VBa<sub>2</sub>S<sub>4</sub> in Pnma
functional: r²SCAN
volume: 27.1 A^3/atom

GaRu<sub>2</sub>Er<sub>3</sub>Ge<sub>2</sub> in Cmc2<sub>1</sub>
functional: r²SCAN
modulus of elasticity in shear: 54 GPa
Young's modulus: 140 GPa